Simulation summary

Formula & Symmetry & System & Functional & Result \\
\hline
orthorhombic MgSO4 (anhydrous magnesium sulfate) & Pnma, orthorhombic & carbon on the oxygen site, Wyckoff position 8d at (0.12, 0.07, 0.34) & DD-RSH-CAM & trap level Et − Ev (2+/+) 4.62 eV; trap depth Ec − Et (2+/+) 6.22 eV; trap level Et − Ev (+/0) 5.37 eV; donor ionization energy (+/0) 5.47 eV; acceptor ionization energy (0/−) 6.28 eV; trap depth Ec − Et (0/−) 4.56 eV \\
tetragonal ordered CaGe0.5Si0.5N2 & I-4, tetragonal & silicon vacancy defect & HSE & trap level Et − Ev (−/4−) 2.95 eV; trap depth Ec − Et (−/4−) 2.05 eV \\